r2SCAN-L gives a P$_\text{Se}$ center (site 1 of 4) in TiSn$_{2}$S$_{2}$Se$_{4}$ in No. 8 (1 in 12) (remark: doubtful: it includes the strain energy of another functional's geometry) a substitution energy E$_{sub}$ of 1.80 eV. DFT (r2SCAN) predicts that a Li$_\text{Rh}$ center in Nb$_{3}$Rh in No. 223 (1 in 8) has a substitution energy E$_{sub}$ of 2.83 eV. AM05 predicts that a Sb$_\text{Mn}$ center in tau-MnAl (1 in 16) (remark: doubtful: it includes the strain energy of another functional's geometry) has a substitution energy E$_{sub}$ of 2.23 eV. SevenNet-l3i5 (machine-learned potential) gives a Ti$_\text{Zn}$ center in stannite Cu$_{2}$ZnGeTe$_{4}$ (1 in 4) a substitution energy E$_{sub}$ of -0.10 eV. DFT (r2SCAN) predicts that a Mn$_\text{Ge}$ center (site 1 of 2) in Pd$_{2}$Ge in No. 157 (1 in 9) has a substitution energy E$_{sub}$ of 1.18 eV. hybrid DFT (HSE06) gives a Sb$_\text{As}$ center in ordered AlP$_{0.75}$As$_{0.25}$ in No. 156 (1 in 4) (remark: doubtful: it includes the strain energy of another functional's geometry) a substitution energy E$_{sub}$ of 1.26 eV. r2SCAN+SOC predicts that Mg substituting for Sn in Ag6SnSb in P4/mmm (1 in 4) (remark: doubtful: it includes the strain energy of another functional's geometry) has a substitution energy E$_{sub}$ of -0.49 eV. DFT-PBEsol predicts that Mg substituting for Be in Li2BeSiTe4 in I-4 (1 in 4) has a substitution energy E$_{sub}$ of -0.78 eV. DFT (r2SCAN) gives Al substituting for Si in MgLaRhSi2 in I-4m2 (1 in 10) a substitution energy E$_{sub}$ of 0.85 eV. DFT (r2SCAN) predicts that a N$_\text{O}$ center in BaAuO$_{2}$ in No. 194 (1 in 16) has a substitution energy E$_{sub}$ of 3.84 eV. BEEF-vdW gives a Li$_\text{Hg}$ center (site 3 of 3) in Cd$_{2}$Hg$_{3}$Zn$_{2}$Te$_{7}$ in No. 1 (1 in 6) (remark: doubtful: it includes the strain energy of another functional's geometry) a substitution energy E$_{sub}$ of -1.12 eV. DFT-PBEsol predicts that a Si$_\text{Mn}$ center in C38-type MnAlGe (1 in 8) has a substitution energy E$_{sub}$ of 1.21 eV. DFT-PBEsol predicts that a Ga$_\text{Ti}$ center in TiCu$_{2}$Al in No. 225 (1 in 8) has a substitution energy E$_{sub}$ of 1.12 eV. DFT-PBEsol gives a Se$_\text{P}$ center in SrFe$_{2}$P$_{4}$ in No. 139 (1 in 16) a substitution energy E$_{sub}$ of 0.87 eV. hybrid DFT (HSE06) gives a Zn$_\text{Mg}$ center in MgSc$_{2}$SnO$_{6}$ in No. 146 (1 in 4) a substitution energy E$_{sub}$ of 2.78 eV. hybrid DFT (HSE06) predicts that a Ni$_\text{Zn}$ center in ordered Mg$_{2.5}$Zn$_{0.5}$Ag in No. 55 (1 in 4) has a substitution energy E$_{sub}$ of -0.21 eV. PET-OMat-S+D3(BJ) (machine-learned potential) predicts that a Pb$_\text{Al}$ center in Sr$_{2}$AlNbO$_{6}$ in No. 225 (1 in 4) has a substitution energy E$_{sub}$ of 7.95 eV. DFT (r2SCAN) predicts that a Ga$_\text{Au}$ center (site 3 of 4) in PdAu$_{9}$Ag$_{2}$ in No. 123 (1 in 36) has a substitution energy E$_{sub}$ of -0.10 eV. MACE-MPA-0 (machine-learned potential) predicts that a Zr$_\text{V}$ center in V$_{2}$CS in No. 194 (1 in 16) has a substitution energy E$_{sub}$ of -0.45 eV. DFT-PBEsol gives an Ir$_\text{Ta}$ center in Ba$_{2}$BiTaO$_{6}$ in No. 148 (1 in 4) a substitution energy E$_{sub}$ of 8.33 eV. DFT (r2SCAN) gives a Nb$_\text{Ti}$ center in TiV$_{2}$ in No. 227 (1 in 8) a substitution energy E$_{sub}$ of -0.58 eV. DFT (r2SCAN) predicts that an Al$_\text{Ni}$ center (12-fold site) in Ti$_{5}$Ni$_{7}$ in No. 164 (1 in 21) has a substitution energy E$_{sub}$ of -0.51 eV. AM05 gives a Bi$_\text{Pd}$ center in L12 PdCu$_{3}$ (1 in 8) (remark: doubtful: it includes the strain energy of another functional's geometry) a substitution energy E$_{sub}$ of 1.24 eV. SOGGA gives a Bi$_\text{W}$ center (site 5 of 6) in Ta$_{3}$W$_{12}$Mo in No. 12 (1 in 36) (remark: doubtful: it includes the strain energy of another functional's geometry) a substitution energy E$_{sub}$ of 3.16 eV. hybrid DFT (HSE06) predicts that a Zr$_\text{Sc}$ center in ScIn in No. 123 (1 in 16) has a substitution energy E$_{sub}$ of 0.25 eV. DFT (r2SCAN) predicts that a P$_\text{S}$ center (next to 1 Be and 3 Zn) in BeCdZn$_{2}$S$_{4}$ in No. 160 (1 in 16) has a substitution energy E$_{sub}$ of 2.67 eV. r2SCAN+SOC gives a Pd$_\text{Si}$ center in Mn5Si3-type Y$_{5}$Si$_{3}$ (1 in 12) a substitution energy E$_{sub}$ of 0.73 eV. DFT (r2SCAN) predicts that an Au$_\text{Ag}$ center in AgHg$_{2}$BSe$_{4}$ in No. 82 (1 in 4) has a substitution energy E$_{sub}$ of 0.57 eV. hybrid DFT (HSE06) gives a Ga$_\text{Si}$ center (site 1 of 9) in ordered Sn$_{0.0625}$Ge$_{0.375}$Si$_{0.5625}$ in No. 6 (1 in 18) (remark: doubtful: it includes the strain energy of another functional's geometry) a substitution energy E$_{sub}$ of 0.35 eV. vdW-DF predicts that a C$_\text{O}$ center in akimotoite (MgSiO$_{3}$) (1 in 42) (remark: doubtful: it includes the strain energy of another functional's geometry) has a substitution energy E$_{sub}$ of 8.82 eV. r2SCAN+D3(BJ)-ATM+SOC predicts that Sb substituting for P in GaAl4P4As in I-4 (1 in 16) (remark: doubtful: it includes the strain energy of another functional's geometry) has a substitution energy E$_{sub}$ of 1.31 eV. r2SCAN+SOC gives an In$_\text{Sn}$ center in La$_{2}$Pt$_{3}$Sn in No. 194 (1 in 6) (remark: doubtful: it includes the strain energy of another functional's geometry) a substitution energy E$_{sub}$ of 0.48 eV.